Within WC, NbSi₂Ti(010) surface (space group Cmmm, No. 65) (4.5 Å thick layer) is found to have an electron work function of 3.46 eV.